## IrNiCu2 (space group P4mm)
PET-OMat-S (machine-learned potential) results
volume: 12.4 Å^3/atom

## V3Cr2W7 (space group Immm)
GGA-PBEsol results
volume: 14.2 Å^3/atom